| compound | symmetry | method | remark | net magnetization [μB/atom] |
|---|---|---|---|---|
| Li3Co2Fe2O8 | C2/m | r2SCAN meta-GGA | - | 0.20 |
| Tl₃NpF₈ | I4/mmm | r2SCAN meta-GGA | the magnetic order is undecided | 0.17 |
| Pt4AlSi | I41/amd | r2SCAN meta-GGA | - | 0.00 |
| Rb2NiFeO4 | C2 | r2SCAN+U | - | 0.00 |
| Pb₂PtO₆ | Pmn2₁ | r2SCAN meta-GGA | - | 0.00 |
| Ca₅UC₄ | C2 | DFT (PBE) | - | 0.00 |
| BaFe2S3 | Amm2 | r2SCAN meta-GGA | - | 0.00 |
| MgBeF₄ | I4̄ | DFT (PBE) | - | 0.00 |
| NiFe₂F₈ | C2/m | r2SCAN+U | - | 0.73 |
| SrAuBi | P63mc | r2SCAN meta-GGA | - | 0.00 |
| Sr₃LuTa₇O₂₂ | P312 | r2SCAN meta-GGA | - | 0.00 |
| SrHfO3 | Imma | r2SCAN meta-GGA | - | 0.00 |
| MgFeS₂ | R3̄m | r2SCAN meta-GGA | - | 0.00 |
| HfRuP | P6̄2m | r2SCAN meta-GGA | - | 0.00 |
| BaCaTe₂ | P4/nmm | r2SCAN+rVV10 | - | 0.00 |
| NaSrP | P6₃/mmc | DFT (PBEsol) | - | 0.00 |
| Sb2SeS2 | Pnma | r2SCAN+rVV10 | - | 0.00 |
| BaAl₂Se₂S₂ | Cccm | HSE06 hybrid DFT | - | 0.00 |
| BaEr₂O₄ | Fd3̄m | DFT (PBE) | 4f moments left out | 0.00 |
| TbAg₃Cd₃ | Fmm2 | r2SCAN meta-GGA | 4f moments left out | 0.00 |
| LiBr | P63/mmc | r2SCAN+D4 | - | 0.00 |
| AcFeO3 | Imma | HSE06 hybrid DFT | - | 0.00 |
| BaYCo₂O₅ | P4/mmm | r2SCAN+U+rVV10 | - | 0.00 |
| Ta8W3Re5S2 | P4mm | r2SCAN+rVV10 | - | 0.00 |
| UAsN | P4/nmm | r2SCAN meta-GGA | - | 0.00 |
| AgF4 | I4/mmm | DFT (PBE) | - | 0.06 |
| Mg₅Ag | P6₃/mmc | r2SCAN meta-GGA | - | 0.00 |
| U2O2Se | P-3m1 | HSE06 hybrid DFT | - | 0.00 |
| ThCo₂ | Cmmm | r2SCAN meta-GGA | - | 0.00 |
| HfTeSe₂ | P2₁/m | r2SCAN+rVV10 | - | 0.00 |
| MgNi₂GaH | P4/mmm | r2SCAN meta-GGA | - | 0.00 |
| NaMnF₄ | P2/c | r2SCAN meta-GGA | the magnetic order is undecided | 0.67 |